Computed values

Hf₂AlN MAX phase / r2SCAN-L / E_form: -1.15 eV/atom
AlNbO₄ (space group No. 119) / MS2 (remark: doubtful: it includes the strain energy of another functional's geometry) / E_form: -2.81 eV/atom
TiTe2 (space group Fd-3m) / PBEsol / E_form: -0.66 eV/atom; vs experimental value: TiTe2 (P-3m1): formation enthalpy = -50.9 kcal/mol
Ti₄N₂PSe (space group No. 187) / r2SCAN / E_form: -1.56 eV/atom
TaTi₂Si₃C₆ (space group No. 156) / r2SCAN / E_form: -0.20 eV/atom
KSnF3 (space group P21/m) / PBEsol / E_form: -2.52 eV/atom
Ba₃Bi₂ (space group No. 164) / PET-OMAD-S (machine-learned potential) / E_form: -0.93 eV/atom
BaYAu₂ (space group No. 123) / HSE06 / E_form: -0.75 eV/atom